Calculated properties

| crystal | system | theory | remark | result |
|---|---|---|---|---|
| 2L PtSe2 (antiparallel, AbC CbA) | P = 8 GPa along the layer normal, ABC notation starting at the bottom, uppercase for anion sites | LDA | not checked against measurements | energy (enthalpy) measured from the AbC AcB registry 655.77 meV per unit cell; spacing of the atomic planes bounding the van der Waals gap 3.075 Å |
| 2L ZrSe2 (antiparallel, AbC CbA) | P = 2 GPa along the layer normal, ABC notation starting at the bottom, uppercase for anion sites | LDA | not checked against measurements; rough, as the gap is nearly or fully closed | energy (enthalpy) measured from the AbC AcB registry 127.15 meV per unit cell; spacing of the atomic planes bounding the van der Waals gap 3.199 Å |
| an antiparallel bilayer of HfS2 with its upper layer shifted 5/12 of the cell's long diagonal from AbC CbA stacking | under a vertical pressure of 2 GPa, sites lettered from the bottom, anions in capitals, AbC AcB is at 1/3 | r2SCAN+rVV10 | not checked against measurements | energy (enthalpy) measured from the AbC AcB registry 12.76 meV per unit cell; spacing of the atomic planes bounding the van der Waals gap 2.903 Å; electrostatic potential of the top vacuum region relative to the bottom one 26.5 mV |
| midpoint configuration between AbC AcB and AbC BaC in antiparallel-stacked bilayer HfSe2 | P = 1 GPa along the layer normal, ABC notation starting at the bottom, uppercase for anion sites | HSE06-D3(BJ) on r2SCAN+rVV10 geometries | not checked against measurements; sensitive to the layer spacing, which this method didn't relax | energy (enthalpy) measured from the AbC AcB registry 27.06 meV per unit cell |